Crystal	Symmetry	Case	Theory	Remark	Substitution energy E_sub [eV]
rhombohedral Gd7RuI12	R-3, no. 148	hafnium replacing gadolinium (Hf_Gd) (6-fold site), 1 in every 14 substituted	DFT-r2SCAN	-	2.84
monoclinic Si5GeSn4	C2, no. 5	gallium replacing silicon (Ga_Si) (site 5 of 5), 1 in every 15 substituted	optB88-vdW	doubtful: it includes the strain energy of another functional's geometry	-0.08
cubic Ta3Al2C	P4_132, no. 213	thallium replacing aluminum (Tl_Al), 1 in every 16 substituted	DFT-PBEsol	-	1.79
hexagonal In2AlAs3	P6_3mc, no. 186	zinc replacing indium (Zn_In) (site 1 of 2), 1 in every 16 substituted	DFT-r2SCAN	-	0.62
trigonal Hf2ZrS2Se4	P3m1, no. 156	molybdenum replacing zirconium (Mo_Zr), 1 in every 4 substituted	DFT (LDA)	doubtful: it includes the strain energy of another functional's geometry	3.44
hexagonal ZrNbAlC	P6_3mc, no. 186	molybdenum replacing niobium (Mo_Nb), 1 in every 8 substituted	PET-MAD-S 1.6 (machine-learned potential)	-	0.78
Heusler TaCo2Al	-	vanadium replacing cobalt, 1 in every 16 substituted	DFT-PBEsol	doubtful	1.05
trigonal Al4PAs3	P3m1, no. 156	silicon replacing arsenic (Si_As) (site 2 of 3), 1 in every 12 substituted	DFT-PBEsol	-	1.99